Calculated properties

[r²SCAN on r²SCAN+rVV10 geometries] bare Si0.5Ge0.5(100), with buckled dimers (p(2×2)), Si atom (bonded to 3 Cl and Si) of intact adsorbed Si2Cl6, coverage 0.82 per nm² (remark: one random arrangement of the alloy; at best metastable, as a reacted form is lower): Q_Bader of Si (ground state) = 1.66 e, net Bader charge of the core-ionized silicon atom, core-hole charge included = 1.25 e, gain in QTAIM electron population of the adsorbate due to the core hole (exaggerates the charge transfer) = 0.41